Task: estimate the r²SCAN result for CaTi2Pd9 (P4/mmm).
Answer: shortest Ti–Pd bond length 2.67 Å, first-neighbor distance r(Pd–Pd) 2.73 Å and shortest Ca–Pd bond length 2.79 Å

Task: estimate the r²SCAN result for La2AgAu3 (Imm2).
Answer: shortest Ag–Au bond length 2.68 Å, first-neighbor distance r(Au–Au) 2.73 Å and shortest La–Au bond length 3.16 Å